PET-OMat-S+D3(BJ) (machine-learned potential) run on BiSbSeTe₂ in P2/m, #10, nanosheet, 1L finished: E_f = -0.18 eV atom⁻¹
DFT-PBE run on Mo4Al2CN in P-3m1 finished: E_f = -0.19 eV atom⁻¹